First-principles data

Q: What does PBEsol give for orthorhombic Ba2HgAsBi (Cmc21, no. 36) (remark: without LO-TO splitting)?
A: The maximum zone-center phonon frequency (no LO-TO splitting) is 151 cm⁻¹.

Q: What does PBEsol give for Mn2Fe2Co (R3m) (remark: without LO-TO splitting)?
A: The maximum zone-center phonon frequency (no LO-TO splitting) is 296 cm⁻¹.

Task: estimate the PBEsol result for monoclinic Ag7Pd5 (C2/m, no. 12) (remark: without LO-TO splitting).
Answer: maximum zone-center phonon frequency (no LO-TO splitting) 203 cm⁻¹

Task: estimate the SevenNet-0 (machine-learned potential) result for tetragonal Al3AuRu2 (P4/mmm, no. 123) (remark: without LO-TO splitting).
Answer: maximum zone-center phonon frequency (no LO-TO splitting) 349 cm⁻¹

Q: What does PBEsol give for tetragonal AuPt2Hf (P4/mmm, no. 123) (remark: without LO-TO splitting)?
A: The maximum zone-center phonon frequency (no LO-TO splitting) is 162 cm⁻¹.

Q: What does PBEsol give for hexagonal CrV2B6 (P6/mmm, no. 191) (remark: without LO-TO splitting)?
A: The maximum zone-center phonon frequency (no LO-TO splitting) is 1012 cm⁻¹.

Q: What does MACE-MPA-0 (machine-learned potential) give for monoclinic Pd2La2Mg3 (C2/m, no. 12) (remark: without LO-TO splitting)?
A: The maximum zone-center phonon frequency (no LO-TO splitting) is 231 cm⁻¹.

Task: estimate the r2SCAN result for orthorhombic Ni6Fe5Ge (Immm, no. 71) (remark: without LO-TO splitting).
Answer: maximum zone-center phonon frequency (no LO-TO splitting) 291 cm⁻¹

Q: What does SevenNet-l3i5 (machine-learned potential) give for hexagonal GaCrNbC (P63mc, no. 186) (remark: without LO-TO splitting)?
A: The maximum zone-center phonon frequency (no LO-TO splitting) is 575 cm⁻¹.

Q: What does PET-OMat-S (machine-learned potential) give for orthorhombic ordered Ta0.5Nb0.5Au (Cmm2, no. 35) (remark: without LO-TO splitting)?
A: The maximum zone-center phonon frequency (no LO-TO splitting) is 204 cm⁻¹.

Q: What does PBEsol give for wolframite-type VFeO4 (P2/c, no. 13) (remark: not the ground state; without LO-TO splitting)?
A: The maximum zone-center phonon frequency (no LO-TO splitting) is 734 cm⁻¹.

Q: What does PBEsol give for rhombohedral PtSrBaGe (R3m, no. 160) (remark: without LO-TO splitting)?
A: The maximum zone-center phonon frequency (no LO-TO splitting) is 191 cm⁻¹.

Q: What does PBEsol give for monoclinic Sn2In3Ag2 (C2/m, no. 12) (remark: without LO-TO splitting)?
A: The maximum zone-center phonon frequency (no LO-TO splitting) is 152 cm⁻¹.

Q: What does PBEsol give for monoclinic Zr3Ba2O8 (C2/m, no. 12) (remark: without LO-TO splitting)?
A: The maximum zone-center phonon frequency (no LO-TO splitting) is 639 cm⁻¹.

Task: estimate the SevenNet-l3i5 (machine-learned potential) result for tetragonal Ga6Sr (P4/nbm, no. 125) (remark: without LO-TO splitting).
Answer: maximum zone-center phonon frequency (no LO-TO splitting) 189 cm⁻¹

Q: What does MACE-MPA-0 (machine-learned potential) give for V5Si (Cmmm) (remark: without LO-TO splitting)?
A: The maximum zone-center phonon frequency (no LO-TO splitting) is 287 cm⁻¹.

Q: What does r2SCAN give for cubic ZnCoRhMn (F-43m, no. 216) (remark: doubtful; without LO-TO splitting)?
A: The maximum zone-center phonon frequency (no LO-TO splitting) is 231 cm⁻¹.

Task: estimate the PET-OMat-S (machine-learned potential) result for rhombohedral Ga4NiRh2La (R-3m, no. 166) (remark: without LO-TO splitting).
Answer: maximum zone-center phonon frequency (no LO-TO splitting) 210 cm⁻¹

Task: estimate the PET-MAD-S 1.6 (machine-learned potential) result for rhombohedral Zn2Au4LaMg (R-3m, no. 166) (remark: without LO-TO splitting).
Answer: maximum zone-center phonon frequency (no LO-TO splitting) 264 cm⁻¹

Q: What does PBEsol give for Cd5SeTe4 (I-4m2) (remark: without LO-TO splitting)?
A: The maximum zone-center phonon frequency (no LO-TO splitting) is 171 cm⁻¹.

Q: What does PET-MAD-S 1.6 (machine-learned potential) give for tetragonal GaCuPt2 (I4/mmm, no. 139) (remark: without LO-TO splitting)?
A: The maximum zone-center phonon frequency (no LO-TO splitting) is 208 cm⁻¹.

Task: estimate the PBEsol result for trigonal NiPt2Co3Si3 (P3m1, no. 156) (remark: without LO-TO splitting).
Answer: maximum zone-center phonon frequency (no LO-TO splitting) 446 cm⁻¹

Q: What does N12 give for monoclinic Sr2ZnPBi (P21/m, no. 11) (remark: without LO-TO splitting)?
A: The maximum zone-center phonon frequency (no LO-TO splitting) is 368 cm⁻¹.

Q: What does PBEsol give for monoclinic Co2Mn3 (C2/c, no. 15) (remark: without LO-TO splitting)?
A: The maximum zone-center phonon frequency (no LO-TO splitting) is 319 cm⁻¹.